diamond cubic Si [Fd-3m], vacancy of Si next to interstitial Cl, net spin 0 μB at charge +1 and 1 μB at charge 0 | HISS (remark: may be a broken-symmetry spin state; such values missed their lab check) | emission width at 0 K (hole capture at charge 0) 0.10 eV
baddeleyite-type hafnia, Tc replacing Hf, net spin 1 μB at charge +2 and 2 μB at charge +1 | HSE (remark: such values missed their lab check) | emission width at 0 K (electron capture at charge +2) 0.53 eV
β-Si₃N₄ [P6₃/m, hexagonal], Feᵢ center, net spin 4 μB at charge +2 and 3 μB at charge +1 | DD-r2SCAN (remark: such values missed their lab check) | emission width at 0 K (electron capture at charge +2) 0.56 eV | emission width at 0 K (hole capture at charge +1) 0.57 eV
4H-SiC, Mg_Si-V_C complex, on the hexagonal site of C and the quasi-cubic site of Si, net spin 0 μB at charge 0 and 1 μB at charge -1 | HISS (remark: such values missed their lab check) | emission width at 0 K (electron capture at charge 0) 0.37 eV | emission width at 0 K (hole capture at charge -1) 0.41 eV
wurtzite GaN [P63mc], interstitial Mo, net spin 2 μB at charge +4 and 3 μB at charge +3, in a metastable form at charge +4 | DD-r2SCAN (remark: such values missed their lab check) | emission width at 0 K (electron capture at charge +4) 0.47 eV